Computed values

monoclinic intermetallic NaCuZnGa3 [C2/m] by DFT (r2SCAN) => heat of formation -0.14 eV/atom
cubic GeTe [F-43m] by HSEsol => heat of formation 0.31 eV/atom; vs experimental value: GeTe (R3m): formation enthalpy = -33.5 kJ/mol
monoclinic zirconium nitride (Zr6N5) [C2/m] by DFT (r2SCAN) => heat of formation -1.80 eV/atom
β-As2Te3 [R-3m] by HSE06+D3 => heat of formation 0.00 eV/atom; vs experimental value: As2Te3 (C2/m): formation enthalpy = -9 kcal/mol (298 K)